DFT results

r2SCAN+rVV10 predicts that CdZn2Sn3N6 (I-4) has a volume of 14.0 Å³ per atom.
the study of a defect (r2SCAN+rVV10, against HSE06's band edges) gives the point defect As_{Se} in Se2S7 (P3_1, #144) a defect formation energy (DFE) with EF at the center of the band gap, under defect-favoring growth conditions of 1.22 eV.
DFT (r2SCAN) gives La2Mn3O9 (P-3c1) a bulk modulus of 199 GPa.
DFT (r2SCAN) predicts that ScHf6Pt7Ge7 (R3, #146) has a volumetric mass density of 12.08 g/cm3, an energy above the convex hull of competing phases of 236 meV atom⁻¹, a cohesive energy Ec of 6.04 eV/atom and a N(EF) of 0.35 per eV per atom.
DFT (r2SCAN) predicts that CaYAlTiO6 (Pc, #7) has a volumetric mass density of 4.68 g/cm3 and a cohesive energy Ec of 6.69 eV/atom.
the study of a defect (r2SCAN, against HSE06's band edges) gives the point defect Na_{Ca} in Ca3CdO4 (Pm-3m, #221) a defect formation energy (DFE) with EF at the center of the band gap, under defect-favoring growth conditions of -0.19 eV.
r2SCAN+rVV10, for its lowest face predicts that CsAsS3 (C2/m) has a surface energy of 0.14 J/m2 and an ionization potential of the surface of 4.28 eV.
DFT (r2SCAN) predicts that ScGaO3 (Pna21) has a bulk modulus of 171 GPa.
DFT (PBEsol) gives the (101) surface of Ti2Al5Ge (Cmmm) a surface energy of 1.54 J/m2.
DFT (r2SCAN) gives AgBi16Zr15O56 (P1, #1) (remark: the magnetic order is undecided) a maximum local moment m_max of 0.40 Bohr magnetons and a saturation magnetisation μ_0M_s of 0.01 T.
HSE06 with spin-orbit coupling predicts that Ba10CuB5N12 (P4/mmm, #123) has a spin–orbit lowering of the HSE06 gap Eg of 0.02 eV.
hybrid DFT (HSE06) predicts that ScB13C (Ima2, #46) has a calculated E_gap of 0.68 eV.
r2SCAN+rVV10 gives the point defect H_{i} in Pb3Bi4Te6 (R-3m, #166) a binding energy of an extra hydrogen atom to the host lattice of -1.05 eV, a volume occupied by a single inserted H atom of 16.3 Å3 and a ΔM_tot of the cell on adding one H atom of 0.00 Bohr magnetons.
DFT (r2SCAN) predicts that the (01-13) surface of Hf2Zr6N (P-3m1) has a WF of 3.76 eV.
r2SCAN+rVV10 predicts that Sr2BiInS5 (Cmc2_1, #36) has an elastic shear modulus of 26 GPa and a Young's modulus (Y) of 66 GPa.
DFT (r2SCAN) gives GaTi4O3 (Cm, #8) (remark: the magnetic order is undecided) a maximum local moment m_max of 0.66 Bohr magnetons, a saturation magnetisation μ_0M_s of 0.13 T and an absolute DOS spin polarization at EF of 16 %.